First-principles data

ruthenium phosphide RuP3 in P-1, No. 2, Sn_P center (site 4 of 6), substituted fraction x = 1/36; DFT-PBEsol; substitution energy E_sub: 2.5 eV
Y3Pt2Ni in P21/m; MACE-MPA-0 (machine-learned potential); lowest zone-center optical phonon frequency (negative if imaginary): 48.53 1/cm
ordered Mg0.25Hg0.25Zn0.5Te(11-20) slab in P3m1, No. 156, slab thickness = 8.8 Å; DFT-HSE06; theoretical bandgap energy: 2.4 eV
YHBrI in P63mc, No. 186, atomically thin sheet, 2-layer-thick film; HISS; theoretical min. direct gap: 4.691 eV
Cr4Al3 intermetallic in I4/mmm, No. 139, Ga_Al center (next to 8 Al and 6 Cr), substituted fraction x = 1/15; SevenNet-l3i5 (machine-learned potential); substitution energy E_sub: 0.2 eV
yttrium tantalum oxide Y3TaO7 in Cmcm, No. 63, Hf_Y center (8-fold site), substituted fraction x = 1/12; DFT-HSE06; substitution energy E_sub: 2.7 eV
Hf2Pd2Au intermetallic in Cmcm, No. 63, (001) surface, slab thickness = 9.7 Å; optB88-vdW; density of states within about 0.2 eV of the Fermi energy: 0.706 states/eV per atom
ordered Mg0.4Cd0.6S0.6Se0.4(11-20) slab in R3m, No. 160, slab thickness = 6.2 Å; DFT-HSE06; theoretical bandgap energy: 2.9 eV